First-principles data

Calculations on Fe7Co4Ga (C2/m) with r2SCAN yield a crystallographic density Dx of 8.32 g/cc, a decomposition energy ΔEd (compound minus competing phases) of 21 meV per atom, a cohesive energy of the solid of 4.70 eV atom⁻¹ and an electronic DOS g(EF) of 0.30 per eV per atom.